Computed values

Calculations on monoclinic SnGe₂Si₃N₈ in #6 (pressure: 10 GPa) with r2SCAN meta-GGA yield an electron effective mass of 0.41 m_e.

Calculations on HfNbTi2O8 in Cmm2 with DFT (PBEsol) yield a distance from hafnium to the furthest atom in its first coordination sphere of 2.075 Å.

With Stillinger-Weber (force field), we obtain for CdZn2HgSe2Te2 in Cmm2 a cell volume per atom of 28.0 Å^3/atom.

Calculations on hexagonal La₈Te in #189 ((112̄0) in-plane biaxial strain of +4.5%, no out-of-plane cell relaxation) with DFT (PBEsol) yield an average distance from each atom to its closest neighbor of 3.455 Å, a shortest Te nearest-neighbour distance of 3.267 Å and a distance from tellurium to the furthest atom in its first coordination sphere of 4.000 Å.

Calculations on trigonal Pb₂Si₆CGe₇ in #156 with DFT (PBEsol) yield a calculated density of 5.242 g/cm³, an average distance from each atom to its closest neighbor of 2.352 Å, a cell length a of 3.905 Å, a cell parameter along the c axis of 26.47 Å and an average distance from the Pb site to its 4 nearest neighbors of 2.653 Å.

Calculations on Cu2Ag5In3 in Pm (at 3 GPa) with r2SCAN meta-GGA yield a cell volume per atom of 17.8 Å^3/atom.

Calculations on orthorhombic Cu₂AgCo in #25 with r2SCAN meta-GGA yield a magnetization M of 0.42 μB/atom.

Calculations on Mg2Cr2Nb2O9 in C2 with PBE+U yield a cell length a of 9.186 Å, a b of 5.252 Å, a cell parameter along the c axis of 14.41 Å and a conventional unit cell angle β of 90.40 °.

Calculations on orthorhombic Ag₃Zn in #65 with PET-MAD-S 1.6 (machine-learned potential) yield a Hill shear modulus of 29.06 GPa, an isotropic Young's modulus in the Voigt–Reuss–Hill (VRH) scheme of 78.27 GPa, a Poisson's ratio (Hill) of 0.347, a polycrystalline longitudinal sound velocity of 3.568 km/s, a shear sound speed (polycrystalline) of 1.727 km/s and an elastic Debye temperature θD of 226.7 K.

With SevenNet-0 (machine-learned potential), we obtain for monoclinic Be₇HgTe₈ in #6 (remark: without LO-TO splitting) a top zone-centre optical mode of 463 cm^-1.

With HSE06 hybrid DFT, we obtain for monoclinic Al₂GaScN₄ in #8 a calculated Eg (direct) of 4.561 eV.

With rev-vdW-DF2, we obtain for hexagonal SiC₁₁ in #187 a calculated band gap of 0.00 eV.